{"formula": "diamond-cubic germanium", "sg": "No. 227", "case": "substitutional In atom (InGe), q = -1, defect density 1×10²⁰ cm⁻³, without phonon-carrier scattering", "xc": "HSE06 (partly with r²SCAN force constants) + T-matrix and Boltzmann transport", "remark": "the same calculation in r2SCAN missed its lab check on dopants that give free carriers", "mean phonon-defect scattering rate (0.5 THz) [ns⁻¹]": 0.015, "mean phonon-defect scattering rate (1 THz) [ns⁻¹]": 0.32, "mean phonon-defect scattering rate (1.5 THz) [ns⁻¹]": 4.7, "mean phonon-defect scattering rate (2 THz) [ns⁻¹]": 90, "mean phonon-defect scattering rate (3 THz) [ns⁻¹]": 40, "mean phonon-defect scattering rate (4 THz) [ns⁻¹]": 9.6}
{"formula": "diamond cubic silicon", "sg": "No. 227", "case": "substitutional Mn atom (MnSi), charge +1, spin 1, about Td symmetry, nucleus: Si with 4 Si at 2.36 Å, 5.95 Å from the atom with the most spin, mean of 12 alike", "xc": "DFT-HSE06", "remark": "may be spin-contaminated; the isotropic part lacks core polarization", "principal ²⁹Si hyperfine value (smallest in size) [MHz]": 1.41, "principal ²⁹Si hyperfine value (middle in size) [MHz]": 1.46, "principal ²⁹Si hyperfine value (largest in size) [MHz]": 6.63}
{"formula": "N on O's site in amorphous In-Ga-Zn oxide (In:Ga:Zn = 3:1:2)", "case": "at an O site originally bonded to Ga at 1.95 Å, In at 2.08 Å, In at 2.19 Å, In at 2.27 Å", "xc": "DFT-r2SCAN", "remark": "a learned potential made the glass; not checked against measurements, and a related check on crystals missed; a single hole may be bound too weakly; one site in one model", "transition level below conduction band (+1/0) [eV]": 0.11, "transition level below conduction band (0/-1) [eV]": 0.72, "transition level above valence band (+1/0) [eV]": 1.06, "transition level above valence band (0/-1) [eV]": 0.45}
{"formula": "the reaction SiClI2* → SiI2* + Cl* on Si-terminated TaSi2(10-12)", "xc": "optB88-vdW//rev-vdW-DF2", "remark": "not checked against measurements", "reaction energy (each species adsorbed separately) [eV]": -0.13}
{"formula": "bare Co(0001)", "case": "ordered monolayer of the amine C18H39N (R-NH2 → RNH2*, R = octadecyl), 5.44 molecules per nm², 2 per cell", "xc": "rev-vdW-DF2", "remark": "not checked against measurements", "reaction energy per molecule (from the uncoated surface and the gas, negative if favourable) [eV]": -2.15, "reaction energy per area (from the uncoated surface and the gas, negative if favourable) [eV/nm²]": -11.7, "work function of the uncoated surface [eV]": 5.23}
{"formula": "non-crystalline Ga-Zn oxide of metal composition Ga:Zn = 1:1", "case": "Ga atom (bonded to 4 O; 3.94 Å from the defect) at an O vacancy holding two H (charge 0; as two H on metals; the missing O was bonded to 2 Ga and 1 Zn; nearest metals Ga at 1.8 Å, Zn at 1.9 Å, Ga at 2.2 Å, Zn at 3.2 Å and Ga at 3.2 Å)", "xc": "HSE06 on r²SCAN geometries", "remark": "such values missed their lab check; a learned potential made the glass", "quadrupole coupling C_Q of ⁷¹Ga [MHz]": 21.6}
{"formula": "3C-silicon carbide", "sg": "No. 216", "case": "interstitial Fe (Fe(i)), charge q = 0, 2S = 2, n_def = 1×10²⁰ cm⁻³", "xc": "HSE06 (partly with r²SCAN force constants) + T-matrix and Boltzmann transport", "remark": "the same calculation in r2SCAN missed its lab check; leaves out scattering by the defect's spin or reorientation; may not be converged in the phonon mesh; from a small supercell, whose images affect the defect strongly", "lattice thermal conductivity at 200 K [W/(m K)]": 276, "lattice thermal conductivity at 400 K [W/(m K)]": 160, "lattice thermal conductivity at 600 K [W/(m K)]": 117}
{"formula": "single molybdenum adatom on Cu(111) whose surface layer is a quarter Ta", "xc": "transition-state theory on r²SCAN+rVV10", "remark": "not checked against measurements; the adatom is metastable, as it's lower once it enters or rearranges the surface; the adatom is partly embedded, or the surface buckles under it; functionals disagree on its spin; the added element's arrangement is assumed; the prefactor is assumed, and may be tenfold off", "rate per path of hopping in the easiest direction (25 °C) [s⁻¹]": 540, "rate per path of hopping in the easiest direction (100 °C) [s⁻¹]": 72000, "rate per path of hopping in the easiest direction (250 °C) [s⁻¹]": 2e+07, "rate per path of hopping in the easiest direction (400 °C) [s⁻¹]": 4.9e+08}
{"formula": "isolated neutral P–V atom pair", "case": "lowest-lying state found, measured from the free-atom dissociation limit", "xc": "scalar-relativistic PBE0", "remark": "not checked against measurements", "interaction energy (1 Å apart) [eV]": 65.64, "interaction energy (1.1 Å apart) [eV]": 40.77, "interaction energy (1.2 Å apart) [eV]": 25.47, "interaction energy (1.3 Å apart) [eV]": 15.76, "interaction energy (1.4 Å apart) [eV]": 9.486, "interaction energy (1.5 Å apart) [eV]": 4.832}
{"formula": "a-Si2N2O with mixed termination (1.7 NH2 + 3.4 OH + 3.4 NH per nm²)", "case": "reaction N-H* + RuO4 → N-RuO3(OH)*, 10 Pa gas pressure, 1.18 nm² cell", "xc": "transition-state theory on HSE06-D3(BJ)//r²SCAN+rVV10", "remark": "r2SCAN+rVV10 missed its lab check on sticking probabilities; an electron probably moves on adsorption; its edge-sharing tetrahedra may be unusually reactive; one patch of a glass that a learned potential made; the product can fall back, so it assumes a further step that takes 1 s; the slab has a lower form; with estimated vibrations", "log10 of the net rate per site in s⁻¹, ignoring competing reactions (150 °C)": -18.3, "log10 of the net rate per site in s⁻¹, ignoring competing reactions (250 °C)": -17.4, "log10 of the net rate per site in s⁻¹, ignoring competing reactions (350 °C)": -16.7, "log10 of the net rate per site in s⁻¹, ignoring competing reactions (450 °C)": -16.2}
{"formula": "monoclinic hafnia", "sg": "No. 14", "case": "interstitial N complexed with interstitial N (N(i)–N(i)), charge +1, spin 1/2, about C1 symmetry, nucleus: O with 3 Hf at 2.04 to 2.12 Å, 2.53 Å from the atom with the most spin", "xc": "PBEsol on HSE06 geometries", "remark": "this charge is never the stable one", "isotropic ¹⁷O hyperfine coupling a [MHz]": -8.85, "axial ¹⁷O hyperfine coupling b (A∥ = a + 2b) [MHz]": -4.68, "net spin on the atom (in its Voronoi cell) [electrons]": 0.030}
{"formula": "vacant O site near the boundary between non-crystalline HfO2 and non-crystalline InGaZn4O7", "case": "1.8 Å into the amorphous InGaZn4O7 from interface 1, total charge +1, reaction: H in the O vacancy → the vacancy + H on a nearby anion", "xc": "DFT-r2SCAN", "remark": "one path at one site in one model; not checked against measurements", "forward barrier [eV]": 1.23}
{"formula": "the reaction AlH(Cp)* → AlH* + (Cp)* on Al-terminated Al3Ti(110)", "xc": "rev-vdW-DF2", "remark": "the saddle has no imaginary mode on a rigid slab", "Al-C distance in the transition state (breaking bond) [Å]": 3.17, "zero-point correction to the forward barrier [eV]": -0.03}
{"formula": "interstitial oxygen within the layer of free-standing single-layer 2H-MoSe2", "xc": "DFT-HSE06", "remark": "such values missed their lab check", "transition level above valence band (+1/0) [eV]": -0.12, "transition level below conduction band (+1/0) [eV]": 2.10, "transition level relative to the vacuum level (+1/0) [eV]": -5.85}
{"formula": "amorphous InGaZnO4", "case": "Zn atom (bonded to 4 O at 1.88 to 2.05 Å), defect-free, quenched sample 4", "xc": "LAK on r²SCAN geometries", "remark": "such values missed their lab check; a learned potential made the glass", "quadrupole coupling C_Q of ⁶⁷Zn [MHz]": -23.1}
{"formula": "gaseous Hf(OEt)", "case": "name: ethoxohafnium", "xc": "binary-encounter-Bethe (BEB) theory on Hartree-Fock orbitals with an ωB97M-V threshold", "remark": "not checked against measurements; its ionization threshold is unsure; Hartree-Fock's electronic state may differ from DFT's", "total electron-impact ionization cross section at 50 eV [Å²]": 12.6, "total electron-impact ionization cross section at 70 eV [Å²]": 12.8, "total electron-impact ionization cross section at 100 eV [Å²]": 12.2, "total electron-impact ionization cross section at 200 eV [Å²]": 9.43, "total electron-impact ionization cross section at 500 eV [Å²]": 5.49, "total electron-impact ionization cross section at 1000 eV [Å²]": 3.32}
{"formula": "a-Si3N4 (F: 4.3 nm⁻², NH: 4.3 nm⁻²)", "case": "reaction N-H* + HfCp(NMe2)3 → N-Hf(C5H5)(NMe2)2* + HNMe2 (HfCp(NMe2)3 = (cyclopentadienyl)tris(dimethylamido)hafnium), cell footprint 1.16 nm²", "xc": "rev-vdW-DF2//r²SCAN+rVV10", "remark": "r2SCAN+rVV10 missed its lab check on barriers; crowded by its periodic images; its edge-sharing tetrahedra may be unusually reactive; one patch of a glass that a learned potential made; other bonds change too; the slab has a lower form", "transition-state energy (relative to the separated reactants) [eV]": -0.27}
{"formula": "amorphous mixed oxide of indium, gallium and zinc in the atomic proportions 3:2:1", "case": "O atom (bonded to 2 In and 1 Ga; 2.31 Å from the defect) at an O vacancy holding one H (charge -1; as H on metal; the missing O was bonded to 3 In and 1 Ga; nearest metals Ga at 1.6 Å, In at 1.7 Å, In at 2.3 Å, In at 2.5 Å and Ga at 3.7 Å)", "xc": "HSE06 on r²SCAN geometries", "remark": "such values missed their lab check; a learned potential made the glass; it may ionize in a larger cell; metals trap two of the electrons, and in HSE06 such forms are almost never as stable as charge +1", "quadrupole coupling C_Q of ¹⁷O [MHz]": 5.38}
{"formula": "AlN(10-10), with one NH2 on each top Al and one H on each top N, after replacing 2.2 NH2 per nm² by Cl", "case": "reaction NH2(surface) + HCl(g) → Cl(surface) + NH3(g), simulation cell with a 0.93 nm² cross-section parallel to the surface", "xc": "RPBE//r²SCAN+rVV10", "remark": "not checked against measurements", "mean reaction energy (from zero up to this coverage) [eV]": -0.98, "mean reaction energy (from 1.1 per nm² up to this coverage) [eV]": -0.98}
{"formula": "amorphous In2O3 (a-In2O3)", "case": "In atom (bonded to 5 O at 2.06 to 2.28 Å) (the higher in coupling of 2 such), defect-free, melt-quenched sample 4", "xc": "DFT-r2SCAN", "remark": "such values missed their lab check, which had only other elements; a learned potential made the glass", "quadrupole coupling C_Q of ¹¹⁵In [MHz]": 269, "field-gradient asymmetry η": 0.59}
{"formula": "vacant O site near the boundary between non-crystalline HfO2 and non-crystalline In3GaZn2O8", "case": "distance to interface 2 = 2.8 Å, in a-In3GaZn2O8, nearest neighbors 3 × In, 1 × Zn", "xc": "DFT-r2SCAN", "remark": "one site in one model; shallow levels aren't counted; a lower structure may be missing", "stable charge across the gap of amorphous In3GaZn2O8 [e]": 2}
{"formula": "α-cristobalite SiO2(101) with single silanols (one OH per surface Si) at 4.9 per nm²", "case": "reaction O-H* + SiMe3(NMe2) + MeNH2 → O-SiMe3* + HNMe2 + MeNH2 (first ligand exchange), cell cross-section 1.63 nm² parallel to the surface", "xc": "rev-vdW-DF2//r²SCAN+rVV10", "remark": "not checked against measurements", "co-adsorption energy of both molecules before reaction (negative if bound) [eV]": -1.72, "reaction energy (from the separated reactants to the separated products) [eV]": -0.78, "reaction energy (from the separated reactants to the separated products, at the best site found) [eV]": -0.94, "reaction energy (from the separated reactants to the adsorbed products, before desorption) [eV]": -1.36, "desorption energy of both gaseous products [eV]": 0.58}
{"formula": "gas-phase reaction TeI2 → TeI + I", "xc": "a collision-limit estimate on ωB97M-V//PBE0-D3(BJ)", "remark": "not checked against measurements; spin-orbit coupling is treated only roughly", "log10 of an upper bound on the high-pressure rate constant in s⁻¹ (200 °C)": 0.9, "log10 of an upper bound on the high-pressure rate constant in s⁻¹ (300 °C)": 3.5, "log10 of an upper bound on the high-pressure rate constant in s⁻¹ (400 °C)": 5.3}
{"formula": "an O vacancy in amorphous In-Ga-Zn oxide (In:Ga:Zn = 1:3:6)", "case": "154-atom sample no. 8", "xc": "HSE06 (relaxed in HSE06)", "remark": "a learned potential made the glass; not checked against measurements", "long-range migration barrier from the deepest site (charge +2) [eV]": 1.08}